DFT results

Compound & Space group & System & Method & Result \\
\hline
Si$_2$W$_3$ & P4/mbm, No. 127 & +2% isotropic strain within the (001) plane & r2SCAN meta-GGA & unit cell dimension a 6.695 Å; lattice constant c 3.236 Å; volumetric mass density 13.92 g/cm³; avg. NN distance r$_{NN}$ 2.552 Å; shortest bond length from W to its first coordination sphere 2.538 Å; longest W–X distance (X = first-shell neighbor) 2.609 Å \\
γ′-AlPt$_3$ & - & (111) in-plane biaxial strain of +2%, no out-of-plane cell relaxation & PET-MAD-S 1.6 (machine-learned potential) & E$_{strained}$ − E$_{unstrained}$ 17.46 meV atom⁻¹; average in-plane stress (tensile positive) 8.959 GPa \\